We ran RPBE//rev-vdW-DF2 on the SiH₃SiH₂* fragmentation step giving SiH₃* + SiH₂* on an Mo(110) slab (remark: the saddle is mainly another motion than the bond's breaking; further bonds break past the saddle) and found that its activation barrier from the adsorbed reactant is 0.44 eV.